1. a-Si<sub>3</sub>N<sub>4</sub> surface bearing 4.3 NH<sub>2</sub> groups and 4.3 NH groups per nm², reaction N-H* + Ru(tmm)(CO)3 → N-Ru(CO)3(tmm·H)* (Ru(tmm)(CO)3 = tricarbonyl(trimethylenemethane)ruthenium) at a full inhibitor layer of hexafluoroacetylacetone (enol) (bound by Hhfac + NH2* → C5HO2F6* + NH3; 1.7 per nm²), less one molecule per cell,, in-plane cell area 1.16 nm²: HSE06-D3(BJ)//r²SCAN+rVV10 (remark: not checked against measurements; its edge-sharing tetrahedra may be unusually reactive; one patch of a glass that a learned potential made; the slab has a lower form) E<sub>TS</sub> − E(separated reactants) 0.39 eV, activation energy from the adsorbed state 1.21 eV, ΔE<sub>TS</sub> = E<sub>TS</sub>(with inhibitor) − E<sub>TS</sub>(without inhibitor), best site on each surface 0.04 eV, reaction energy from the separated reactants to the adsorbed products -0.45 eV
2. AlCl₃ on an a-SiO₂ slab with surface densities of 2.1 trimethylsiloxy and 2.1 OH per nm², adsorbed without dissociation, 0.69/nm²: CCSD(T)-corrected RPA+rSE//r²SCAN+rVV10 (remark: not checked against measurements; distant slab atoms move, so it may depend on the cell's size; one small patch, and a learned potential made the glass; counts from the monomer, though the vapour can be largely dimers; the surface is metastable, as it has a lower form) E<sub>ads</sub> (negative for stable adsorption) -1.68 eV
3. OH elimination from gaseous SiH<sub>2</sub>(OH)⁺ yielding SiH<sub>2</sub>⁺: ωB97M-V//ωB97X-D3(BJ) (remark: not checked against measurements) 0 K dissociation energy 5.99 eV
4. two-terminal structure with fcc Cu(111) leads joined by a bcc Ta(110) film of 4 atomic layers, layers given from bottom to top, coincidence supercell of 14:10:14 surface cells, strain ≤ 2.1%, close-packed directions rotated by 9° then 9° from one crystal to the next, leads in twin orientation: r2SCAN (remark: an idealized interface) electrons lost per unit area by the lower Cu (Bader analysis, negative if gained) -3.9 e/nm², Q<sub>Bader</sub>/A of the Ta 7.8 e/nm², σ<sub>Bader</sub>(Cu, top) -3.9 e/nm²